Calculated properties

When a Sr atom (in C10H15Sr; bonded to 5 C, and to 4 O of the surface) of reacted Sr(C5Me5)2 (split into C10H15Sr (on O) and C10H16 (with H from the slab, with no bond to the surface)) on α-cristobalite SiO2(101) surface with 4.9 single silanol groups per nm² (coverage 0.61 per nm²) is calculated with r2SCAN+rVV10 (remark: other products may be lower), the shortest bond length Sr-C is 2.73 Å, the longest bond length Sr-C is 2.79 Å, the shortest bond length Sr-O (to the surface) is 2.36 Å, the longest bond length Sr-O (to the surface) is 2.81 Å and the height above the adsorbate-free surface's top heavy atom is 0.7 Å.